{"compound": "RhPdCo2O6", "space_group": "No. 146", "method": "r²SCAN+U", "calculated E_gap [eV]": 0.8}
{"compound": "GaSrSiH", "space_group": "No. 156", "method": "HSE", "calculated E_gap [eV]": 1.0}
{"compound": "SnN2Se2", "space_group": "No. 12", "method": "HSE", "calculated E_gap [eV]": 1.4}
{"compound": "K3BiSe3", "space_group": "P213", "method": "HSE", "calculated E_gap [eV]": 2.9}